DFT results

| crystal | system | theory | smallest-magnitude principal component of the carbon-13 HFC tensor [MHz] | principal ¹³C hyperfine coupling constant of intermediate magnitude [MHz] | A(¹³C) principal value (largest in magnitude) [MHz] | core-polarization contribution to the ¹³C isotropic hyperfine coupling constant [MHz] |
|---|---|---|---|---|---|---|
| 4H-carborundum | scandium replacing silicon next to vanadium replacing silicon, 4H polytype, charge +1, spin 1/2, on the quasi-cubic site of Si and the quasi-cubic site of Si, about C1 symmetry, nucleus: C with 4 Si at 1.88 to 1.90 Å, 2.81 Å from the atom with the most spin, the higher in isotropic coupling's size of 2 such | HSE06 | 7.08 | 7.22 | 32.2 | -9.04 |